DFT results

Hf3S2SeTe3 in R3 / optB86b-vdW (remark: doubtful: it includes the strain energy of another functional's geometry) / formation enthalpy: -1.20 eV/atom